Calculated properties

| crystal | symmetry | case | method | remark | result |
|---|---|---|---|---|---|
| Al2CO | R-3m | at 12 GPa | B3PW91 | - | theoretical smallest direct gap 2.433 eV |
| 3R-MoSe₂ | #160 | +2.4% biaxial strain in the (0001) plane | r2SCAN+D3(BJ) | - | strain normal to the (0001) plane -1.442 % |
| Co3PtAl4 | R3 | - | TM | - | density of states within about 0.4 eV of the Fermi level 0.612 states/eV per atom; spin polarisation near the Fermi level -13.09 %; largest spin moment on one atom 0.696 μB |
| SnScTe | #129 | -1% biaxial strain in the (001) plane | r²SCAN | without LO-TO splitting | highest zone-center phonon 188 cm⁻¹ |
| SrRb₂Se₂O₈ | #166 | - | AM05 | doubtful | hole mass (harmonic mean over directions) 8.104 m_e |
| ordered Cs₀.₂₅K₀.₇₅H | #139 | - | LDA | - | bulk modulus 18 GPa |
| BeMg₃S₂Se₂ | #160 | - | LDA | - | bulk modulus 60 GPa |
| Cu₃HfS₄ | #215 | - | PET-OMat-S (machine-learned potential) | - | bulk modulus 36 GPa |
| ZnCd₂S₃ | #44 | - | GGA-PBEsol | - | lattice constant a 3.987 Å; lattice constant b 12.03 Å; lattice constant c 5.700 Å; density 4.693 g/cm³; mean distance to the nearest neighbour 2.390 Å |
| TiTlAuAg₂O₄ | #111 | - | HSE06 | - | formation energy -0.89 eV per atom |
| TaTlF₆ | #225 | - | LDA | - | hole mass (harmonic mean over directions) 0.858 m_e; shear modulus (Hill average) 5.22 GPa; Young's modulus (Hill average) 14.46 GPa; elastic constant C11 51.10 GPa; elastic constant C12 5.70 GPa |
| Zr₂Au₄Se₃S₃ | #8 | - | HSE06 | - | theoretical smallest direct gap 1.331 eV |